First-principles data

* NbNBr₂ [P2₁/m, monoclinic]: r²SCAN+D4 D_calc 3.91 g/cm3, energy relative to competing phases 20 meV atom⁻¹